* Hf-doped α-Ga₂O₃ (space group R-3c), 1.56% Hf on the Ga sublattice, 6.5×10²⁰ cm⁻³, neutral dopants on a regular lattice, r2SCAN cell of the dopant-free crystal, SOC off: r²SCAN (remark: not checked against measurements) centre of the Hf d level in the conduction band measured from the top of the valence band 6.08 eV, bottom of the Hf d level in the conduction band, measured from the valence band maximum 5.90 eV, Hf d-level top in the CB (relative to VBM) 6.24 eV, Hf d-level occupancy (level in the CB) 0.0 %, dopant (Hf) contribution to the Hf d level within the conduction band (CB) 54 %